Computed values

ordered SnMgSe0.5Te1.5 [P3m1, No. 156]
functional: r2SCAN+rVV10
E_f: -0.5 eV per atom

ordered In0.8Ga0.2P0.2Sb0.8 [R3m, No. 160]
functional: PBEsol
remark: without LO-TO splitting
highest Γ-point phonon frequency: 295 1/cm

ZrSi5N8 [I-4, No. 82]
functional: GFN1-xTB (tight binding)
remark: doubtful: the cell is unstable against strain in DFT
shear modulus (VRH average): 59.34 GPa
VRH-averaged elastic modulus E: 161.6 GPa
elastic stiffness coefficient c11: 249.4 GPa
elastic stiffness coefficient c12: 183.9 GPa
elastic stiffness coefficient c13: 160.9 GPa
elastic stiffness coefficient c33: 241.9 GPa

tetrafluoroethylene [P21/c, No. 14], at 2 GPa
functional: B1WC
computed direct gap Eg,dir: 6.657 eV

PdNb2Se6 (palladium niobium selenide) [C2/m, No. 12], -1.5% biaxial strain in the (100) plane
functional: OFR2
density of states within about 0.2 eV of the Fermi energy: 0.523 states/eV per atom

tetragonal silver indium sulfide
functional: HSE06
computed direct gap Eg,dir: 1.550 eV
harmonic average of the effective mass of holes over crystal directions: 0.440 mₑ
measured: band gap 1.87 eV (tetragonal chalcopyrite)

ZnAl4As4S [R3m, No. 160], -3.6% biaxial strain in the (0001) plane, other dimensions held
functional: MS2
computed direct gap Eg,dir: 1.937 eV

PdAg2Se [Cmcm], -2.25% biaxial strain in the (001) plane
functional: r2SCAN
unit-cell edge length a: 7.974 Å
b-axis lattice constant: 6.092 Å
cell length c: 6.060 Å
ρ_calc: 9.051 g/cm3
average nearest-neighbor distance: 2.525 Å
shortest bond length from Pd to its first coordination sphere: 2.430 Å